Calculated properties

According to rev-vdW-DF2//r2SCAN+rVV10, the reaction H2S(g) → SH* + H* (dissociative adsorption) at the two atoms of one dimer (bare Si and bare Si) on otherwise H-covered Si(001)-2×1 (2.36 nm² cell) (remark: not checked against measurements) has a pre-reaction adsorption energy, negative when bound of -0.68 eV and an energy change on going from the separated reactants to the product of -2.53 eV.

At the rev-vdW-DF2//r2SCAN+rVV10 level, the reaction N-H* + Ru(EtCp)(dmpd) → N-Ru(EtCp)* + Hdmpd (first ligand exchange; dmpd = 2,4-dimethylpentadienyl) on β-Si3N4(0001) terminated with 6.0 NH2 and 6.0 NH groups per nm² (1.50 nm² slab cell) (remark: not checked against measurements) shows a pre-reaction adsorption energy, negative when bound of -0.62 eV, a reaction energy from separated reactants to separated products of 1.27 eV, an energy of reaction from isolated reactants to isolated products, at the best site identified of 1.15 eV, a ΔE_rxn from the separated reactants to the adsorbed products, prior to desorption of 0.76 eV and an energy needed to release the adsorbed product into the gas phase of 0.51 eV.

According to rev-vdW-DF2//r2SCAN+rVV10, the reaction O-GaMe2* + H2O → O-GaMe(OH)* + CH4 (co-reactant's ligand exchange; following O-H* + GaMe3 → O-GaMe2* + CH4; the grafted Ga is bonded to two O of the surface) on a-InGaZnO4 surface, OH coverage 6.9 nm⁻² (1.16 nm² slab cell) (remark: not checked against measurements; one patch of a glass that a learned potential made) has a pre-reaction adsorption energy, negative when bound of -0.85 eV and an energy of reaction from isolated reactants to isolated products, at the best site identified of -1.22 eV.

According to rev-vdW-DF2//r2SCAN+rVV10, the reaction HfCl4 → HfCl3* + Cl* (dissociative adsorption) on bare GaN(10-10) (0.99 nm² cell) (remark: not checked against measurements) has a pre-reaction adsorption energy, negative when bound of -3.43 eV and an energy change on going from the separated reactants to the product of -3.18 eV.